r²SCAN+rVV10 predicts that a surface Si atom (bonded to 3 Si, and to N of the adsorbate; 0.4 Å below the adsorbate-free surface's top heavy atom; one of 2 alike) beside intact adsorbed HfCp(NMe2)3 on clean Si(100)-p(2×2) with buckled dimers (areal coverage of 0.85 per square nanometer) (remark: partly dissociated, with a bond stretched by over 18%) has a smallest bond length d(Si–Si) of 2.33 Å, a longest Si-Si bond distance of 2.37 Å and a substrate–adsorbate bond distance d(Si–N) of 1.86 Å.